Crystal, Case, Method, Remark, Result
diamond cubic Si, "Au–C defect pair (Au_Si–C_Si), charge +1, Cs but nearly C3v symmetry, local vibrational mode: the 2nd highest of 2", RPBE at r2SCAN's lattice, -, "ω_harm (64-site cell, 1 k-point) 604 1/cm"
α-cristobalite SiO2(101) with 4.9 single silanols per nm², "band of the O-H stretch of weakly hydrogen-bonded OH bonded to Si (the higher in wavenumber of 2 such; one mode per cell) at the reacting site before the step O-HfCl3* + NH3 → O-HfCl2(NH2)* + HCl (earlier: HfCl4 binds at O-H and loses Cl as HCl), 1.6 nm² cell", rev-vdW-DF2, such values missed their lab check in r2SCAN+rVV10, wave number (harmonic) 3642 1/cm
OH-terminated monoclinic HfO2(001) (7.6 bridging OH nm⁻²), "band of the O-H stretch of OH bonded to two Hf (one mode per cell) at the reacting site before the step O-H* + SiMe3(NMe2) → O-SiMe3* + HNMe2, 1.1 nm² surface cell", rev-vdW-DF2, such values missed their lab check in r2SCAN+rVV10, wave number (harmonic) 3699 1/cm